First-principles data

We ran RPBE on r2SCAN geometries on W_Ta in a-Cu50Ta50 (mean across local environments, one per site) (remark: not checked against measurements; a learned potential made the glass; some hops don't start from their lowest state; only 2 sites gave a value; sites were chosen for an easy hop of the host's atom) and found that its binding energy to a neighbouring Ta vacancy (positive if they attract) is -0.34 eV and its barrier to hop into a neighbouring Ta vacancy is 0.71 eV.

We ran RPBE//PBE0-D3(BJ) on the gas-phase reaction Co(iPr-dad)2 → Co(iPr-dad) + iPr-dad (iPr-dad: 1,4-diisopropyl-1,4-diazabutadiene) (remark: not checked against measurements; a ground state's spin is unsure) and found that its reaction enthalpy at 298 K is 211.1 kJ/mol.

We ran HSE06 on r2SCAN geometries on the recoil ejection of SiCl from the surface of dimerized Si(100) (2×1) carrying 3.4 Cl atoms/nm² on former OH sites of an adlayer of one OH and one H per dimer, with all OH lined up on one side of the row (SiCl with 3 Si-Si bonds to the surface given a translational kick straight out along the normal, its Si starting 1.95 Å under the highest atom, in a 1.18 nm² cell at 0 K) (remark: the same calculation in r2SCAN missed its lab check on differences between elements' cohesive energies) and found that its frozen-atom removal energy (to take neutral SiCl far away with every atom frozen) is 6.34 eV.

We ran CCSD(T)//PBE0-D3(BJ) on the gas-phase reaction Zn(SH)2 → Zn(SH) + SH (remark: not checked against measurements) and found that its bond dissociation enthalpy at 298 K is 356.4 kJ/mol.

We ran r2SCAN on r2SCAN+rVV10 geometries on an O atom (in CO; bonded to C; one of 2 alike) of reacted W(CO)6 (split into C4O4W (on Rh) and 2 × CO (on Rh)) on clean (111) surface of rhodium (adsorbed at a surface density of 1.01 × 10¹⁴ per cm²) (remark: other products may be lower) and found that its Bader charge of O (ground state) is -1.08 e, its Bader charge of O (with the core hole, counting its charge) is -0.72 e, its adsorbate's gain of Bader electrons with the core hole (which overstates the charge transfer) is 0.93 and its range of the initial-state O 1s shifts over the like atoms (highest less lowest) is 0.12 eV.

When ZrO2 in the polar orthorhombic Pca2_1 phase ((111)-oriented film, 0% biaxial strain) is calculated with r2SCAN+rVV10, the volume per cation site is 33.89 Å³, the mean polar displacement of the anions from their fluorite sites is 0.288 Å and the mean in-plane stress (positive if tensile) is -0.1 GPa.

When the reaction 1/2 Br2(g) → Br(surface) on initially bare Ge(100), with buckled dimers (p(2×2)), after adsorbing 12.5 Br per nm² (1.28 nm² cell) is calculated with rev-vdW-DF2//r2SCAN+rVV10 (remark: r2SCAN+rVV10 missed its lab check on metals; a rebuilt layer, which a real surface needn't reach), the mean reaction energy (from zero up to this coverage) is -1.32 eV and the mean reaction energy (from 9.4 per nm² up to this coverage) is -1.08 eV.

When the reaction TiCp2* → Ti(cyclo[CCHCHCHCH])(Cp)* + H* on Al-terminated Al3Ti(110) is calculated with r2SCAN+rVV10//rev-vdW-DF2 (remark: the same calculation in rev-vdW-DF2 missed its lab check; a bond is so stretched that an adsorbate may be little more than its pieces; the barrier may be too low, as DFT didn't follow the whole path), the activation barrier from the adsorbed reactant is 0.79 eV.

We ran GGA-PBEsol on a 4-atom Mn cluster on TiN(111), with a full layer of NH in the places of the next N (unreacted with the surface) (remark: the same calculation in r2SCAN+rVV10 missed its lab check; rests on an intact structure that is metastable against reacting with the surface; an idealized termination) and found that its energy of the heaped or upright form less the flat-lying form is 0.30 eV.

We ran HSE06 band edges on the r2SCAN+rVV10 line-up on a shorted MIM capacitor with a wurtzite Al0.67Sc0.33N(0001) dielectric and Pt(111) electrodes (8 cation planes thick, ordered alloy with zigzag chains of the rarer cation, fcc Pt strained to fit the film, abrupt single-domain model, with 1/3 N removed and 1/3 O added for each outermost cation at its top interface, polarized toward the top interface) (remark: this method missed its lab check) and found that its electron barrier (interface that the polarization points away from) is 2.14 eV, its electron barrier (interface that the polarization points toward) is 1.81 eV, its hole barrier (interface that the polarization points away from) is 2.00 eV and its hole barrier (interface that the polarization points toward) is 2.33 eV.

When the gas-phase dissociation LaH(NHMe)2 → LaH(NHMe) + NHMe is calculated with PBE0-D3(BJ)//ωB97X-D3(BJ) (remark: not checked against measurements), the bond dissociation energy at 0 K is 3.63 eV.

When the etch step *GaF2 + *N + HF(g) + HF(g) → *GaF2-F + *N-H + HF(g) (HF splitting its H-F bond over GaF2 and N, with a second HF as the proton's relay) on GaN(0001), with three F for every four top Ga atoms (in-plane supercell area: 1.05 nm2) is calculated with rev-vdW-DF2//r2SCAN+rVV10 (remark: not checked against measurements; a barrierless path may exist; a higher saddle may lie on the way; other bonds change too; the polar slab has an unscreened field; the product isn't quite the equation's; the saddle covers only a later part of the step; the saddle covers only part of the step), the reverse barrier (from the adsorbed products) is 0.74 eV.

We ran r2SCAN+rVV10 on rescaled rev-vdW-DF2 geometries on substitutional In at a top-layer Si site of the Si-terminated Mo3Si(110) surface (remark: the same calculation in rev-vdW-DF2 missed its lab check on pure metals) and found that its substitution energy (In taken from gaseous InH3 minus 3/2 H2, Si returned to solid Si) is -1.27 eV and its segregation energy (from the like site 3.2 Å deep, negative if this site is favored) is -1.26 eV.

When the gas-phase dissociative electron attachment e⁻ + HfEtCl → HfEt⁻ + Cl is calculated with PBE0-D3(BJ)//ωB97X-D3(BJ) (remark: not checked against measurements; the spin-orbit correction may lower a closed shell slightly too much), the thermochemical threshold energy at 0 K is 5.01 eV.

We ran PBEsol + a Boltzmann size-effect model on hexagonal NbS (niobium sulfide) [P-6m2, No. 187] (orientation-averaged, single crystal, diffuse surface scattering (p = 0)) (remark: not checked against measurements; its bulk resistivity comes from a calculation that missed its lab check) and found that its thin-film resistivity at 295 K (5 nm thick) is 25.1 μΩ cm, its thin-film resistivity at 295 K (10 nm thick) is 20.9 μΩ cm, its thin-film resistivity at 295 K (20 nm thick) is 18.8 μΩ cm and its thin-film resistivity at 295 K (50 nm thick) is 17.6 μΩ cm.

When a Zn atom (bonded to 4 O at 1.88 to 2.17 Å) in amorphous gallium zinc oxide with an atomic Ga:Zn ratio of 1:5 (no defects, quench #1) is calculated with r2SCAN with semicore states (remark: such values missed their lab check; a learned potential made the glass), the quadrupole coupling C_Q of ⁶⁷Zn is 28.1 MHz.

When HF-mediated Si–N bond cleavage in the Si(NHSiH3)F2-NHSiH3 cluster model of SiN_x in water (associative pathway, 3 additional explicit waters, etchant concentration 1 mol/L) is calculated with ωB97M-V/SMD//B3LYP-D4 (remark: this method missed its lab check; no saddle was found, so a constrained structure stands in for it), the electronic energy of the third transition state relative to the separated reactants (Si-N breaks) is -43.9 kJ/mol.

When a Cl atom (in ClH2Si; bonded to Si; accepting an H bond from O) of the adsorbed product of the step O-SiMe3* + SiH2Cl2 → O-SiH2Cl* + SiMe3Cl (earlier: SiMe3(NMe2) binds at O-H and loses NMe2 as HNMe2) on (101) face of alpha-cristobalite SiO2 carrying 4.9 hydroxyls per square nanometre as single silanols (adsorbed at a surface density of 0.61 × 10¹⁴ per cm²) is calculated with HSE06 ΔSCF on r2SCAN+rVV10 geometries (remark: its lab check passed, but had no case like this; the product may have lower forms), the core-level Cl 2p3/2 binding energy (from the vacuum level of the adsorbate-free surface, calibrated to one measured line) is 205.94 eV.

We ran harmonic transition-state theory on r2SCAN+rVV10//rev-vdW-DF2 on H2* → 2 H* on Cp-precovered Mo(110) (2.3 Cp/nm²) (periodic surface cell of 1.75 square nanometres) (remark: the same calculation in rev-vdW-DF2 missed its lab check on clean surfaces' barriers) and found that its log10 of the backward rate constant in s⁻¹ (300 °C, per site at unit coverages) is 3.3 and its log10 of the reaction probability per collision from the gas (300 °C, if the layer doesn't block it) is 0.0.

When the cleavage of the Ge–H bond in the SiGe cluster model GeH(SiH3)(OH)–H by HF in aqueous solution (associative pathway, 3 additional explicit waters, etchant concentration 1 mol/L) is calculated with LC-ωPBE-D3(BJ)/SMD//B3LYP-D4 (remark: this method missed its lab check), the Gibbs energy of the reactant complex relative to the separated reactants (25 °C) is 18.0 kJ/mol, the Gibbs energy of the first transition state relative to the separated reactants (Ge-F forms and 4 H transfers, 25 °C) is 63.9 kJ/mol, the Gibbs energy of the intermediate relative to the separated reactants (adduct, 25 °C) is 12.9 kJ/mol, the Gibbs energy of the second transition state relative to the separated reactants (Ge-H breaks and 4 H transfers, 25 °C) is 130.8 kJ/mol and the Gibbs energy of the product complex relative to the separated reactants (25 °C) is -4.1 kJ/mol.

We ran r2SCAN+rVV10 on the reaction Si-N + NH3 → Si-NH2 + H-N of one molecule with one Si-N bond in amorphous SiCN:H dielectric whose H atomic fraction is 21% (represented by Si46N32C26H28) (cleavage of one 1.84 Å bond selected for a low-lying TS, attacked Si coordinated to 1 N and 3 C, departing N to 3 Si at 84° and 132° relative to the cleaved bond) (remark: barely checked against measurements; the glass is a bond-switching model; this glass's gap and easiest reactions may be those of defects; probably about 0.2 eV too low, to judge by coupled cluster on molecules) and found that its transition-state energy (relative to the free gas and the empty glass) is -0.08 eV and its activation barrier (from the molecule's lowest state beside the bond) is 0.28 eV.

We ran B3LYP-D4/C-PCM with no outer waters on the aqueous [WO3(H3SiO4)]⁻ ion (tetrahedral, singlet, ligand bound by 1 O, protonated at O ×3; ligand, in any protonation state: silicate) and found that its O-H bond length of the most positive H is 0.969 Å, its zero-point energy is 145.5 kJ/mol and its coordination number of W is 4.

When the MoBr4* + SiH3* → MoBr3* + SiH3Br* step on the (112) surface of tetragonal MoSi2 with Si termination is calculated with harmonic transition-state theory on rev-vdW-DF2 (remark: this method missed its lab check on barriers; only an estimate, as no saddle converged), the log10 of the forward rate constant in s⁻¹ (200 °C, per site at unit coverages) is 7.2, the log10 of the forward rate constant in s⁻¹ (300 °C, per site at unit coverages) is 7.9, the log10 of the forward rate constant in s⁻¹ (400 °C, per site at unit coverages) is 8.3 and the log10 of the backward rate constant in s⁻¹ (300 °C, per site at unit coverages) is 0.9.

When polar orthorhombic (Pca21) HfO2 (clamped to the polar phase's (011) plane at -2% biaxial strain, in its own lowest orientation) is calculated with HSE06 on r2SCAN+rVV10 geometries (remark: not checked against measurements), the energy relative to the polar Pca21 film is 0.0 meV per formula unit.

When the gas-phase reaction H2O + Si(NH2)(OSiH3)3 → NH3 + Si(OH)(OSiH3)3 (second reactant: a molecular model of an amino group on oxide; surface modeled: silicon oxynitride) is calculated with transition-state theory with Eckart tunneling on r2SCAN-D4//ωB97X-D3(BJ) (remark: not checked against measurements), the log10 of the rate constant in cm³ molecule⁻¹ s⁻¹ (100 °C, high-pressure limit) is -27.2, the log10 of the rate constant in cm³ molecule⁻¹ s⁻¹ (200 °C, high-pressure limit) is -24.6, the log10 of the rate constant in cm³ molecule⁻¹ s⁻¹ (300 °C, high-pressure limit) is -22.9 and the log10 of the rate constant in cm³ molecule⁻¹ s⁻¹ (400 °C, high-pressure limit) is -21.7.

We ran r2SCAN+rVV10 on the reaction GaCH3(g) + NH2* → NH(GaH(CH3))* (insertion in a surface bond) at a surface Al atom on otherwise H-terminated AlN(0001) (3/4 ML H, with an H-terminated Al neighbour, 1.00 nm² supercell) (remark: an electron probably moves on adsorption; the surface has already gained unpaired spins; the surface rearranged as it relaxed) and found that its zero-point correction to the activation barrier (from the adsorbed state) is -0.18 eV and its zero-point correction to the adsorption energy before reaction is 0.11 eV.

When the homogeneous gas-phase silylation step MoF6 + SiHCl3 → Mo(SiCl3)F5 + HF is calculated with PBE0-D3(BJ)//ωB97X-D3(BJ) (remark: not checked against measurements), the reaction enthalpy at 298 K is 81.9 kJ/mol.

We ran harmonic transition-state theory on optB88-vdW//rev-vdW-DF2 on SiCl3(ads) → SiCl2(ads) + Cl(ads) on Si-terminated PtSi(011) (axes b < a < c) (remark: the same calculation in rev-vdW-DF2 missed its lab check on barriers) and found that its log10 of the forward rate constant in s⁻¹ (200 °C) is 8.4, its log10 of the forward rate constant in s⁻¹ (300 °C) is 9.1, its log10 of the forward rate constant in s⁻¹ (400 °C) is 9.6 and its log10 of the backward rate constant in s⁻¹ (300 °C, per site at unit coverages) is 6.2.

We ran HSE on the oxygen–hydrogen complex (O_i–H_i) in beta-Ga2O3 (lowest-energy structure taken separately for each charge) (remark: the pair may not be bound; the supercell may bias an open shell's anisotropy; not checked against measurements) and found that its lowest principal value of the elastic dipole (positive if it expands the crystal) (charge +2, Fermi level at the valence band top) is 8.6 eV, its middle principal value of the elastic dipole (positive if it expands the crystal) (charge +2, Fermi level at the valence band top) is 14.8 eV and its highest principal value of the elastic dipole (positive if it expands the crystal) (charge +2, Fermi level at the valence band top) is 19.1 eV.

When substitutional titanium on the silicon site (Ti_Si) in cubic CoSi2 (cobalt silicide) [Fm-3m, No. 225] is calculated with RPBE on r2SCAN geometries (remark: not checked against measurements), the solution energy (against bulk Ti and bulk Si) is -0.20 eV.

We ran B2GP-PLYP-D3(BJ)//ωB97X-D3(BJ) on gaseous SnFI3 (name: fluorotriiodotin) (remark: not checked against measurements) and found that its vertical ionization energy is 9.89 eV, its adiabatic ionization energy is 9.48 eV and its adiabatic electron affinity is 2.74 eV.

We ran scalar-relativistic r2SCAN on the V–Pb pair (neutral atoms, isolated) (lowest-lying state found, measured from the free-atom dissociation limit) (remark: not checked against measurements; r2SCAN's free V atom has a configuration that isn't the lowest in CCSD(T); lacks spin-orbit coupling, which matters here) and found that its interaction energy (1.6 Å apart) is 16.15 eV, its interaction energy (1.8 Å apart) is 6.296 eV, its interaction energy (2 Å apart) is 1.666 eV, its interaction energy (2.2 Å apart) is -0.290 eV and its interaction energy (2.4 Å apart) is -1.244 eV.